* LaGa2Al2 (I4/mmm): DFT-r2SCAN density 5.44 g/cm³, energy above competing phases -17 meV/atom, cohesive energy 3.91 eV/atom, states at Fermi level 0.45 per eV per atom
* AgSbTe (P3m1): r²SCAN+rVV10 bulk modulus 46 GPa